1. La6AgSn (I4/mmm, No. 139): r²SCAN states at the Fermi level 0.76 per eV per atom
2. Ac3PtO6 (P2/m, No. 10): r²SCAN distance to the next valence band of its spin 0.00 eV
3. Cr2C (R-3m): r²SCAN mean Bader basin volume (Cr) 11.3 Å³, mean Bader basin volume (C) 10.3 Å³
4. Zr4Ru3Ir (Pmmm): r²SCAN mean Bader basin volume (Zr) 12.9 Å³, mean Bader basin volume (Ru) 21.4 Å³, mean Bader basin volume (Ir) 23.5 Å³
5. Ca4CuP3 (P63/mmc, No. 194): r²SCAN mean Bader charge (Ca) 1.40 e, mean Bader charge (Cu) -0.01 e, mean Bader charge (P) -1.87 e
6. TiFeCo6 (P4/mmm, No. 123): r²SCAN states at the Fermi level per eV per atom of its element (Ti 3d) 0.31, states at the Fermi level per eV per atom of its element (Fe 3d) 0.40, states at the Fermi level per eV per atom of its element (Co 3d) 0.59
7. Hf4CrZn3 (P4/mmm, No. 123): r²SCAN mean spins with what they induce (Cr) 1.36 μB
8. Au5Zn (Cmmm, No. 65): r²SCAN states at Fermi level with spin-orbit coupling 0.31 per eV per atom
9. KW3Cl9 (P-31m, No. 162): r2SCAN+U bulk over shear modulus 1.88, longitudinal sound speed 2.32 km/s, transverse sound speed 1.30 km/s, mean sound speed 1.44 km/s, Debye temperature 145 K, minimum lattice thermal conductivity 0.31 W/(m K)
10. Li2HP3O9 (P1, No. 1): r2SCAN + spin-orbit coupling valence spin splitting 1 meV, conduction spin splitting 0.00 meV
11. Rb3PaPo4 (Cmmm, No. 65): r2SCAN+rVV10 nearest neighbours (Pa–Po) 3.01 Å, nearest neighbours (Rb–Po) 3.59 Å
12. Cs2ThAt6 (Fm-3m, No. 225): r2SCAN+rVV10 calculated least direct gap 2.98 eV, calculated band gap with spin-orbit coupling 2.37 eV, calculated least direct gap with spin-orbit coupling 2.37 eV
13. Li2Ca3NpO6 (C2/m): r²SCAN volume 12.9 Å³ per atom
14. Hf3Rh4 (R-3): r²SCAN wavelength (dip in reflectance) 440 nm, reflectance (dip in reflectance) 44 %
15. InCrF6 (C2/m, No. 12): r2SCAN+U+rVV10 formation energy -2.87 eV per atom
16. CdZnF4 (I41/a, No. 88): r²SCAN hole mass (in the ab plane) 6.8 m_e, hole mass (along c) 12 m_e
17. ScNbB4 (Immm, No. 71): r²SCAN volume 9.5 Å³ per atom
18. K3Cr(CO3)(PO4) (P21/m, No. 11): r2SCAN+U electron density of states mass 3.6 m_e, effective density of conduction states at 300 K 1.7e+20 per cm³, distance to the next conduction band of its spin 0.21 eV, distance to the conduction bottom of the other spin 0.71 eV, hole mass 11 m_e, hole density of states mass 8.8 m_e
19. double perovskite LiSm2IrO6: r²SCAN elastic constant (C44) 89.6 GPa, elastic constant (C55) 59.0 GPa, elastic constant (C66) 67.6 GPa, elastic constant (C15) 11.4 GPa, elastic constant (C25) -2.0 GPa, elastic constant (C35) -5.1 GPa
20. CsCuAm2Se4 (Cmcm): r2SCAN+rVV10 states at the Fermi level 0.62 per eV per atom
21. Ti3NiPt2GaAl2 (Amm2, No. 38): r²SCAN (remark: metallic, and in good metals electrons carry most of the heat) bulk over shear modulus 2.40, longitudinal sound speed 5.43 km/s, transverse sound speed 2.81 km/s, mean sound speed 3.15 km/s, Debye temperature 380 K, minimum lattice thermal conductivity 1.0 W/(m K)
22. Rb3LaY2Te6 (C2/m, No. 12): r2SCAN+rVV10 shear modulus 18.1 GPa, Young's modulus 45.4 GPa, Poisson ratio 0.25, density 4.87 g/cm³, hydrostatic bulk modulus 30.5 GPa, universal anisotropy index 1.0
23. BaCaSn (Pnma, No. 62): r²SCAN calculated band gap 0.51 eV
24. Zr3Ru4Zn (P4/mmm, No. 123), 99Ru Mössbauer spectroscopy: r²SCAN mean isomer shift against Ru metal -0.19 mm/s
25. Ir2Ta9S6 (P-62m, No. 189): r²SCAN resistivity times mean free path along worst axis 139 ×10⁻¹⁶ Ω m²
26. La6RhSe5 (C2/m, No. 12): r2SCAN+rVV10 mean interband ε2 from 800 to 2500 nm 25
27. AgNp4O12 (P-1, No. 2): r²SCAN hole mass (at 9° from the normal to the bc plane) 12 m_e, hole mass (at 5° from [01−1]) 14 m_e
28. rhombohedral alite (Ca3SiO5): r2SCAN + spin-orbit coupling valence spin splitting 0.00 meV, conduction spin splitting 0.00 meV
29. Ba2Zn3Sn4Ge (P-4m2): r²SCAN interband ε2 (0.5 eV) 38, interband ε2 (0.75 eV) 23, interband ε2 (1 eV) 22, interband ε2 (1.25 eV) 21, interband ε2 (1.5 eV) 24, interband ε2 (2 eV) 22
30. Fe2Ir (Cmcm, No. 63), 193Ir Mössbauer spectroscopy: r²SCAN isomer shift against Ir metal (Ir) 0.26 mm/s
31. HfTaMn4 (P-3m1, No. 164): r²SCAN nearest neighbours (Mn–Mn) 2.46 Å, nearest neighbours (Ta–Mn) 2.89 Å, nearest neighbours (Hf–Mn) 2.93 Å
32. Sc2Pd2Al3 (C2/m, No. 12): r²SCAN formation energy -0.81 eV per atom